Calculated properties

crystal & method & remark & segregation energy from the same defect in bulk NiSi (negative if bound) [eV] \\
\hline
diffusion of the pair of substitutional B and a vacancy on Si sites along the (101) twin boundary in MnP-type NiSi & RPBE & not checked against measurements & -0.05 \\